{"formula": "h-boron nitride", "sg": "#194", "case": "O-on-N substitution, total magnetic moment 0 μB for q = +1 and 1 μB for q = 0", "xc": "HISS", "remark": "this method missed its lab check", "transition level ε(0/+) measured from the VBM [eV]": 5.32, "transition level ε(0/+) measured down from the CBM [eV]": 0.94, "experiment": "BN (h-BN, P63/mmc): defect level below the conduction band = 0.6 eV (for O, donor, O on N site); BN (hexagonal, P63/mmc): defect level below the conduction band = 0.56 eV (for O, donor, O on N site, temperature-dependent resistivity)"}
{"formula": "diamond cubic elemental silicon", "sg": "#227", "case": "As–As complex (As_{Si}–As_{Si}), total magnetic moment 0 μB for q = +2 and 1 μB for q = +1", "xc": "HSE06", "remark": "the pair isn't bound at some charges", "transition level ε(+/2+) measured from the VBM [eV]": 0.55, "transition level ε(+/2+) measured down from the CBM [eV]": 0.59}
{"formula": "beta-Ga2O3", "sg": "C2/m", "case": "vacancy of Ga next to interstitial H, on the Ga site with 4 O neighbours at a mean 1.84 Å, net spin 1 μB at charge +1 and 2 μB at charge 0, in a metastable form at charge +1", "xc": "HSE06", "remark": "may be a broken-symmetry spin state; one charge is never the lowest (negative U); the spin is unsure", "transition level ε(0/+) measured from the VBM [eV]": 0.94, "transition level ε(0/+) measured down from the CBM [eV]": 3.26}
{"formula": "sapphire (aluminium oxide)", "case": "C–Cl complex (C_{Al}–Cl_{O}), lowest-energy structure taken separately for each charge", "xc": "HSE06", "remark": "not checked against measurements", "transition level ε(+/2+) measured from the VBM [eV]": 4.11, "pressure coefficient of ε(+2/+1) − EV [meV/GPa]": -26, "pressure dependence of the (+2/+1) level depth below EC, d(EC − ET)/dP [meV/GPa]": 77}
{"formula": "monoclinic zirconium oxide", "case": "Cl-on-O substitution, O site with 3 Zr ligands, mean bond length 2.09 Å, net spin moment 0 μB when the charge is +3 and 1 μB when it is +2, metastable geometry at charge +2", "xc": "HISS", "remark": "it has rearranged away from the named sites; the same atoms are lower as another defect; one charge is never the lowest (negative U); this method missed its lab check", "transition level ε(2+/3+) measured from the VBM [eV]": 1.17, "transition level ε(2+/3+) measured down from the CBM [eV]": 4.97}
{"formula": "β-carborundum", "case": "Ag-on-Si substitution, total magnetic moment 3 μB for q = 0 and 2 μB for q = -1", "xc": "HSE06", "remark": "the spin is unsure", "transition level ε(-/0) measured from the VBM [eV]": 1.59, "transition level ε(-/0) measured down from the CBM [eV]": 0.63}
{"formula": "O_ad on free-standing ML SnO", "xc": "HSE06", "remark": "at one charge the adatom has sunk in, nearly as a split interstitial; one charge is never the lowest in HSE06 (negative U); such values missed their lab check", "transition level ε(2-/-) measured from the VBM [eV]": 2.33, "transition level ε(2-/-) measured down from the CBM [eV]": 1.66, "(-1/-2) charge transition level relative to the vacuum level [eV]": -3.77}
{"formula": "monoclinic HfO2", "sg": "P21/c", "case": "S on O's site next to W on Hf's site, in its lowest form at each charge", "xc": "HSE06", "remark": "its two charges lie on unlike sites or axes; not checked against measurements", "transition level ε(0/+) measured from the VBM [eV]": 3.27, "pressure coefficient of ε(+1/0) − EV [meV/GPa]": -52, "pressure dependence of the (+1/0) level depth below EC, d(EC − ET)/dP [meV/GPa]": 52}
{"formula": "Ga7AlAs8", "sg": "F-43m", "case": "interstitial Ru, an ordered alloy", "xc": "G0W0@r2SCAN + r2SCAN relaxation energies", "remark": "a lower state may be missing; spin-orbit coupling matters here, and is left out; less sure for a partly filled d or f shell; a charge may not be stable; not converged with the cell's size; not checked against measurements", "transition level ε(+/2+) measured from the VBM [eV]": 0.42}
{"formula": "Al3 As4 In1", "sg": "#215", "case": "Pt-on-In substitution, alloy with an ordered atomic arrangement", "xc": "G0W0@r2SCAN + r2SCAN relaxation energies", "remark": "spin-orbit coupling matters here, and is left out; less sure for a partly filled d or f shell; a charge may not be stable; a doubtful quasiparticle; not converged with the cell's size; not checked against measurements", "transition level ε(+/2+) measured from the VBM [eV]": 0.17}
{"formula": "Al7 N8 Sc1", "sg": "#8", "case": "Ta interstitial, alloy with an ordered atomic arrangement", "xc": "DD-RSH-CAM", "remark": "a lower state may be missing; spin-orbit coupling matters here, and is left out; less sure for a partly filled d or f shell; a charge may not be stable; this method missed its lab check", "transition level ε(2-/-) measured from the VBM [eV]": 5.70, "transition level ε(2-/-) measured down from the CBM [eV]": 0.30, "transition level ε(3-/2-) measured from the VBM [eV]": 5.90, "transition level ε(3-/2-) measured down from the CBM [eV]": 0.10}
{"formula": "zircon (ZrSiO4)", "case": "H interstitial, total spin moment of 1 μB in the 0 charge state and 0 μB in the -1 charge state, with a metastable structure in the 0 charge state", "xc": "HISS", "remark": "one charge is never the lowest (negative U); this method missed its lab check", "transition level ε(-/0) measured from the VBM [eV]": 4.07, "transition level ε(-/0) measured down from the CBM [eV]": 3.35}
{"formula": "YAG (yttrium aluminum garnet)", "case": "Rh-on-Y substitution", "xc": "r2SCAN with HSE06 band edges", "remark": "less sure for a partly filled d or f shell; the host's gap may be too narrow", "transition level ε(2-/-) measured from the VBM [eV]": 4.69, "transition level ε(2-/-) measured down from the CBM [eV]": 1.56}
{"formula": "rutile stannic oxide", "sg": "#136", "case": "As-on-O substitution", "xc": "DD-RSH-CAM", "remark": "the host's gap may be too wide; this method missed its lab check", "transition level ε(3+/5+) measured from the VBM [eV]": 2.89}
{"formula": "rock-salt magnesia", "case": "Pt-on-Mg substitution, total magnetic moment 0 μB for q = +2 and 1 μB for q = +1", "xc": "HSE06", "transition level ε(+/2+) measured from the VBM [eV]": 2.72, "transition level ε(+/2+) measured down from the CBM [eV]": 3.82}
{"formula": "wurtzite AlN", "sg": "P63mc", "case": "Zn on Al's site next to interstitial H, net spin 0 μB at charge 0 and 1 μB at charge -1, in a metastable form at charge 0", "xc": "DD-r2SCAN", "remark": "one charge is never the lowest (negative U)", "transition level ε(-/0) measured from the VBM [eV]": 5.71, "transition level ε(-/0) measured down from the CBM [eV]": 0.93}